First-principles data

Formula  Symmetry  System  Functional  Total magnetic moment per atom [Bohr magnetons per atom]
NiAs-type CrSb  -  initialized in the P63/mmc phase  AM05  1.4
Hf1 O4 V1  Cmmm  uniaxial strain ε = +0.75% along [001]  PBEsol  0.2